Calculated properties

Task: estimate the DFT (r2SCAN) result for the neutral Zr_Al defect (site 1 of 2) in PbAl₂ZrO₆ (space group R3) (70-atom simulation cell).
Answer: net μ_spin per cell 1 μ_B and maximum local spin moment 0.180 μ_B

Task: estimate the DFT (r2SCAN) result for a neutral Sc vacancy in a sheet of ScInS3 (20-atom cell).
Answer: net μ_spin per cell 1 μ_B

Task: estimate the DFT (r2SCAN) result for the neutral Seᵢ defect in KCr₅Se₈ (space group C2/m) (28-atom simulation cell).
Answer: net μ_spin per cell 30 μ_B and maximum local spin moment 3.125 μ_B

Task: estimate the DFT (r2SCAN) result for the Te_Br defect (next to 3 Pb) in a sheet of CaPb₂Br₆ (1 out of 18).
Answer: net μ_spin per cell 1 μ_B and maximum local spin moment 0.541 μ_B